DFT results

According to GGA-PBE, a sheet of HfSeTe (two layers, turned 180°, Te over Te) (remark: doubtful) has a work function of 4.82 eV. At the optB86b-vdW level, an isolated sheet of HfSTe shows a work function of 4.86 eV.